Simulation summary

Al₂GaP₂Sb (I4̄m2, no. 119); PET-OMat-S+D3(BJ) (machine-learned potential) (remark: doubtful); lattice thermal conductivity at 300 K, averaged over x, y and z: 21.82 W/(m·K); κL perpendicular to c at 300 K: 25.76 W/(m·K); average lattice thermal conductivity of the isotopically pure crystal at 300 K: 22.31 W/(m·K)
zincblende AlP; PET-OMAD-S (machine-learned potential); lattice thermal conductivity at 300 K, averaged over x, y and z: 85.78 W/(m·K); average lattice thermal conductivity of the isotopically pure crystal at 300 K: 85.78 W/(m·K); vs experiment: thermal conductivity = 92 W/(m K) (cubic)
quartz (SiO₂) (P3₁21, no. 152); DFT-PBEsol (remark: doubtful); lattice thermal conductivity at 300 K, averaged over x, y and z: 5.047 W/(m·K); κL perpendicular to c at 300 K: 4.013 W/(m·K); c-axis lattice thermal conductivity at 300 K: 7.113 W/(m·K); average lattice thermal conductivity of the isotopically pure crystal at 300 K: 5.057 W/(m·K); vs experiment: thermal conductivity = 7.1 W/(m K) (quartz, approximate value for the rock-forming mineral), thermal conductivity = 0.0621 W/(cm K) (α-quartz, single crystal, in the basal plane, 300 K), thermal conductivity = 10.7 W/(m K) (α-quartz, single crystal, along c, 323 K)
antifluorite Li₂Se, pressurized to 8 GPa; PET-OMat-S+D3(BJ) (machine-learned potential); lattice thermal conductivity at 300 K, averaged over x, y and z: 32.79 W/(m·K); average lattice thermal conductivity of the isotopically pure crystal at 300 K: 40.90 W/(m·K)